First-principles data

amorphous InGaZnO4 of low density (4.75 g/cm³), O atom (neighbours Zn at 1.89 Å (which has 4 O), Zn at 1.99 Å (4 O), Zn at 2.01 Å (4 O), In at 2.21 Å (5 O); 3.47 Å from the defect) at an O vacancy holding one H (charge 0; as H on metal; the missing O was bonded to 3 In; nearest metals In at 1.8 Å, In at 2.0 Å, In at 2.2 Å, Zn at 3.1 Å and Zn at 3.3 Å) by r2SCAN (remark: a learned potential made the glass; it may ionize in a larger cell; this form is never the stable one in HSE06) -> s-channel spin population in the atom's projector augmented-wave sphere 0.004 electrons, p component of the local spin magnetization in the PAW sphere 0.032 electrons